Simulation summary

rutile TiO2 with 2 Y for Ti and 1 O vacancy in 12 formula units, lowest arrangement found, stress-free, space group P1, the ideal rutile cell's axes a ≤ b, single domain at 0 K and fixed strain
functional: r²SCAN+rVV10 with PBEsol's Born charges and ε∞
remark: this method missed its lab check; the rutile cell can't hold a distortion that may lower it; functionals disagree on whether it's polar; the soft mode is very sensitive to the pseudopotentials; the cell is polar, so this may be a frozen ferroelectric's response; undoped rutile TiO2 comes out much too soft
smallest eigenvalue of the static dielectric tensor: 21.8
middle eigenvalue of ε_static: 48.7
largest principal static dielectric constant: 66.8

polar orthorhombic (Pca21) ZrO2 with Zn on 6.25% of the cation sites and compensating vacancies on 3.12% of the O sites, stress-free, one quasi-random Zr30Zn2O62 cell
functional: hybrid DFT (HSE06)
remark: not checked against measurements
VRH bulk modulus: 191 GPa
Hill shear modulus, G_H: 88 GPa